First-principles data

* reaction TiCpCl3(g) + 5/2 [AlI3]2(g) + 15/2 H2(g) → Al3Ti(s) + AlCp(g) + AlCl3(g) + 15 HI(g): r2SCAN+rVV10//rev-vdW-DF2 (remark: this method missed its lab check, putting depositions too far uphill) electronic energy change of the reaction, ΔE 18.31 eV, thermodynamic driving force as ΔG of reaction at 200 °C, each gas at 1 bar 13.43 eV, thermodynamic driving force as ΔG of reaction at 300 °C, each gas at 1 bar 12.53 eV, thermodynamic driving force as ΔG of reaction at 400 °C, each gas at 1 bar 11.66 eV
* hafnon (hafnium orthosilicate), vacant O site, total magnetization (μB): 0 for q = 0, 1 for q = -1: r2SCAN (remark: one charge is never the lowest (negative U)) configuration coordinate displacement ΔQ for the 0/-1 transition 5.46 amu^½ Å, largest atomic displacement between the 0 and -1 charge states 0.37 Å
* α-quartz SiO2(0001) with 9.7 geminal silanols per nm², etch step (*O)Si(OH)3 + H2O(g) → *OH + Si(OH)4(g) (H2O breaking the last Si-O back bond, with a neighbouring group of the surface as the proton's relay; once the site has reacted with 1 H2O), 1.44 nm² cell: HSE06-D3(BJ)//r2SCAN+rVV10 slab LUMO energy vs. vacuum after reaction, with any gas-phase product removed -1.65 eV
* molybdenum phosphide (space group P6̄m2), freestanding 0.58-nm-diameter nanowire oriented along the [21̄1̄0] direction, modeled as a periodic Mo₃P₃ cell of 6 atoms: r2SCAN bond deficit of the ideal cut normalised to the bulk bond count (r_cut = 2.94 Å) 39 %, fraction of undercoordinated atoms in the ideal bulk-cut structure 100 %
* hydrogen interstitial (H_i) in a-In-Ga-Zn-O with In:Ga:Zn = 3:1:1, mean over sites, Fermi level at the conduction band minimum, against ½H₂: DD-PBE0 (remark: a learned potential made the glass; not checked against measurements) ΔEf (charge +1) -0.63 eV, DFE in charge state -1 (hydride only in charge state -1) 1.00 eV
* bcc Ta(110) / L12 Al3Sc(111) junction, written bottom/top, 23:6 surface unit cells matched, mismatch strain up to 1.9%, each crystal twisted by 9° from the previous one (close-packed rows): PBEsol + Landauer transport (remark: the same calculation in r2SCAN missed its lab check on sharp joins of pure metals; an idealized interface) specific resistance 1.39 fΩ m², R̄ (incident from bottom Ta) 77.9 %, mean electron reflection probability for incidence from the upper Al₃Sc 29.6 %, Landauer conductance per unit cross-sectional area 0.3863 ×10¹⁵ S/m²
* gaseous HfBr(NMe2)3, name: bromotris(dimethylamido)hafnium: PBE0-D3(BJ)//ωB97X-D3(BJ) (remark: not checked against measurements; the ion is at best metastable; a dipole-bound anion wouldn't show in this basis) electron affinity E(optimized neutral) − E(optimized anion) -0.32 eV
* fluorine-doped silicate glass (SiOF) with 7 at% F (Si₃₆F₈O₆₈ supercell), one Ar atom: transition-state theory on rev-vdW-DF2 on r2SCAN+rVV10 geometries (remark: not checked against measurements; the glass is a bond-switching model; uncertain by an order of magnitude or more; a real film may be far more permeable) base-10 logarithm of the dilute-gas permeability P in mol/(m s Pa) at 200 °C, median across 5 cells -22.1, base-10 logarithm of the dilute-gas permeability P in mol/(m s Pa) at 400 °C, median across 5 cells -19.6, base-10 logarithm of the dilute-gas permeability P in mol/(m s Pa) at 900 °C, median across 5 cells -17.2
* an isolated pair of neutral B and Ni atoms, lowest electronic state found, relative to the separate atoms: scalar-relativistic PBE0 (remark: not checked against measurements) E_int at R = 0.1 Å 9938.1 eV, E_int at R = 0.125 Å 6922.5 eV, E_int at R = 0.15 Å 5038.2 eV, E_int at R = 0.2 Å 2875.9 eV, E_int at R = 0.25 Å 1762.8 eV, E_int at R = 0.3 Å 1148.6 eV
* Si dangling bond (backed by three O) with added H near the interface of SiO2 on Si(111), depth in a-SiO₂ = 4.8 Å, relative to interface 2: HISS (remark: one site in one model; shallow levels aren't counted; a lower structure may be missing) q for all EF within the Si band gap 0.00 e
* CH₄ on the bare (111) surface of bixbyite In₂O₃, associative (non-dissociative) adsorption at 0.56 nm⁻²: r2SCAN+rVV10 adsorption energy E_ads (negative = exothermic) -0.32 eV
* o-hafnium dioxide (space group Pca2₁), Si atom occupying an O lattice site, lattice site of multiplicity 4 and Wyckoff letter a, bonded to 3 Hf and 1 O, bond lengths averaging 2.21 Å: DD-RSH-CAM (remark: a further charge may be stable) maximum stable charge state, q_max 6 e, minimum stable charge state -2 e
* monoclinic HfO₂, space group P21/c, with Lu on 3.12% and Ta on 3.12% of cation sites, zero pressure, one Hf₃₀LuTaO₆₄ SQS: r2SCAN+rVV10 effective coordination number of oxygen 3.4, mean bond length around O 2.126 Å
* GeSi₃ (space group P4̄m2), Au interstitial, ordered phase of the alloy: HSE06 Au–Si nearest-neighbour bond length for charge +1 2.42 Å, Au–Si nearest-neighbour bond length for charge 0 2.45 Å, Au–Si nearest-neighbour bond length for charge -1 2.30 Å
* P substituting for Al at the Σ5 (310)[001] symmetric tilt grain boundary in NiAl with the CsCl structure, on an Al site at a distance of 0.3 Å from the grain boundary plane, 1 solute atom per 0.78 nm² of boundary: r2SCAN (remark: not checked against measurements; the solute relaxes over 1 Å off that site) bulk-to-segregation-site energy difference for the solute, substitutional in bulk NiAl as reference (negative = exothermic segregation) -0.29 eV
* cubic boron arsenide (space group F4̄3m), Cl atom occupying an As lattice site, charge state 0, 2 unpaired spins: PBEsol (remark: from a small supercell, whose images affect the defect strongly) nearest-neighbor Cl–B distance (2 B atoms) 1.97 Å, Cl–B stretching force constant for the 2 nearest B neighbors 2.0 eV/Å², Cl–B distance (3rd nearest B atom) 2.62 Å, k_stretch(Cl–B) for the 3rd nearest B 0.5 eV/Å², d(Cl–B) for the 4th nearest B atom 2.65 Å, Cl–B stretching force constant for the 4th nearest B atom 1.9 eV/Å²
* gas-phase reaction Mn(CO)4 → Mn(CO)3 + CO: PBE0-D3(BJ) (remark: a ground state's spin is unsure) d_reactant(Mn-C), leaving ligand 1.845 Å, total Wiberg-Mayer bond order to the dissociating ligand 0.83, relaxed bond force constant k_relaxed for the bond that dissociates 236 N/m, total Bader charge of the departing ligand in the reactant complex -0.23 e, vertical electronic dissociation energy (unrelaxed fragments) 174 kJ mol⁻¹
* CHCHCHCCHCHC* → CCHCHCCHCHC* + H* on Rh(211): optB88-vdW//rev-vdW-DF2 (remark: the same calculation in rev-vdW-DF2 missed its lab check) activation energy from the adsorbed reactant 0.14 eV
* gaseous triisobutylaluminium (Al(iBu)3), C atom (bonded to 3 H and C; one of 6 alike), isolated molecule: PBEsol ΔSCF on r2SCAN+rVV10 geometries (remark: its lab check passed, but lacked some of these elements) EB(C 1s) (E_vac = 0, calibrated to one experimental line) 290.15 eV, C 1s BE shift from C with 4 bonded H neighbors in CH₄ vapor -0.69 eV
* amorphous phase of In-Ga-Zn-O with 1:1:2 cation stoichiometry, O atom (bonded to 2 In and 1 Ga; 3.13 Å from the defect) at an O vacancy holding two H (charge +2; as one H on metal and a hydroxyl; the missing O was bonded to 1 In and 3 Zn; nearest metals Zn at 2.0 Å, Zn at 2.0 Å, In at 2.1 Å, Zn at 2.4 Å and Zn at 3.6 Å): HSE06 on r2SCAN geometries (remark: such values missed their lab check; a learned potential made the glass) ¹⁷O quadrupole coupling constant (C_Q) 6.39 MHz
* amorphous SiO2 with one OH group to six Si (modelled as Si36O75H6), reaction Si-O + HCl → Si-Cl + H-O of one molecule with one Si-O bond, at one 1.59 Å bond picked as typical, with the attacked Si bonded to 4 O, and the leaving O to 2 Si at an angle of 172° to the bond: r2SCAN on r2SCAN+rVV10 geometries (remark: not checked against measurements; the glass is a bond-switching model) insertion energy of the intact molecule from the gas phase to a site beside the bond in the empty glass 0.40 eV
* single W atom adsorbed on Al(111): transition-state theory on r2SCAN+rVV10 (remark: this method missed its lab check on barriers; the search for paths was incomplete; a lower route may have been missed; functionals disagree on its spin; the prefactor is assumed, and may be tenfold off) single-path rate of place exchange between adatom and surface atom at 25 °C 9.8e+08 s⁻¹, single-path rate of place exchange between adatom and surface atom at 100 °C 7.1e+09 s⁻¹, single-path rate of place exchange between adatom and surface atom at 250 °C 7.4e+10 s⁻¹, single-path rate of place exchange between adatom and surface atom at 400 °C 2.9e+11 s⁻¹
* the gas-phase dissociative electron attachment e⁻ + AlMeBr2 → AlBr2⁻ + CH3: PBE0-D3(BJ)//ωB97X-D3(BJ) (remark: not checked against measurements) 0 K thermochemical threshold energy 0.98 eV
* amorphous-phase InGaZnO₄, Ga atom (with a share of the trapped electrons; neighbours O at 1.90, 1.91, 1.92 and 2.32 Å; nearest metal Ga at 2.71 Å; 1.67 Å from the defect) at an O vacancy (charge 0; the missing O was bonded to 1 In, 2 Ga and 1 Zn; nearest metals Ga at 1.5 Å, Ga at 1.7 Å, Zn at 2.2 Å, In at 2.4 Å and Ga at 3.5 Å): HSE06 ΔSCF on r2SCAN geometries (remark: not checked against measurements; a learned potential made the glass) core-electron binding energy shift ΔCEBE of Ga 2p from the Ga mean in the defect-free film -0.08 eV
* single O atom inserted into amorphous TaC, avg. across cells: r2SCAN (remark: not checked against measurements; the glass itself settled at a site, which makes this unsure; a most stable site has a host atom moved to another place, and a lower one may have been missed; a learned potential made the glass) zero-point correction to the solution energy at the most stable site (from triplet O2 gas) 0.04 eV, zero-point correction to the activation energy of diffusion -0.01 eV
* Al₂O₃ on (110) In₀.₅Ga₀.₅As, model's 8 Ga atoms bonded to three As and one O in the In0.5Ga0.5As in a stack: PBEsol on HSE06 geometries (remark: atoms' shifts narrowly missed their lab check; one small model of the interface; the alloy is an ordered stand-in) average initial-state Ga 2p core-level shift relative to the mean binding energy inside the In₀.₅Ga₀.₅As 0.02 eV, minimum Ga 2p binding-energy shift in the initial-state approximation, referenced to the mean line inside the In₀.₅Ga₀.₅As -0.31 eV, top of the range of initial-state Ga 2p core-level shifts referenced to the average line inside the In₀.₅Ga₀.₅As 0.34 eV
* substitutional In at the Si site 0.6 Å below the Co/Si-terminated CoSi(100) surface, In does not stay on-site when relaxed: BEEF-vdW on rescaled rev-vdW-DF2 geometries (remark: the same calculation in rev-vdW-DF2 missed its lab check on pure metals; the clean slab may be magnetic) ΔE for host + InH₃(g) → host with In in place of one Si + 3/2 H₂(g) + Si(s) -0.80 eV
* amorphous Si2N2O, reaction Si-N + NH3 → Si-NH2 + H-N of one molecule with one Si-N bond, at one 1.87 Å bond picked for a low product, with the attacked Si bonded to 1 O and 3 N, and the leaving N to 3 Si at angles of 89° and 153° to the bond: rev-vdW-DF2 on r2SCAN+rVV10 geometries (remark: not checked against measurements; a learned potential made the glass) insertion energy of the intact molecule from the gas phase to a site beside the bond in the empty glass -0.36 eV
* Zr₄Al₃ (space group P6/mmm), Al excess of 0.2 at.%: r2SCAN + transition-state theory with r2SCAN vibrations (remark: this method missed its lab check on diffusion in compounds; leaves out a mechanism that could be faster; a lower path may exist) activation energy for net-transport (non-tracer) diffusion of Al in the basal plane at 300 °C 3.65 eV, log10 D of Al (D in cm²/s, net transport, not tracer) at 100 °C, perpendicular to the c axis -50.8, log10 D of Al (D in cm²/s, net transport, not tracer) at 300 °C, perpendicular to the c axis -33.6, log10 D of Al (D in cm²/s, net transport, not tracer) at 400 °C, perpendicular to the c axis -28.8, D0,⟂c(Al), net-transport diffusion coefficient, not tracer 0.03 cm²/s, activation volume for net-transport (non-tracer) diffusion of Al in the basal plane 0.34 atomic volumes
* amorphous phase of In-Ga-Zn-O with 2:2:1 cation stoichiometry, In atom (bonded to 5 O; 3.27 Å from the defect) at interstitial H (charge -1; as a hydroxyl; nearest metals Zn at 2.5 Å, In at 2.7 Å, Zn at 2.7 Å, In at 3.0 Å and Ga at 3.1 Å): LAK on r2SCAN geometries (remark: such values missed their lab check, which had only other elements; a learned potential made the glass; metals trap two of the electrons, and in HSE06 such forms are almost never as stable as charge +1) indium-115 quadrupolar coupling C_Q 124 MHz
* H-occupied O vacancy in amorphous Ga-Zn oxide with Ga:Zn = 1:5, 0 charge state, H–Zn bond lengths 1.64 Å and 2.25 Å, shortest H···O distance 2.83 Å: r2SCAN (remark: a learned potential made the glass) Bader net charge on hydrogen -0.42 e
* gas-phase ion-pair dissociation e⁻ + SiFI → SiF⁺ + I⁻ + e⁻: ωB97M-V//ωB97X-D3(BJ) (remark: not checked against measurements) 0 K thermochemical threshold energy 7.31 eV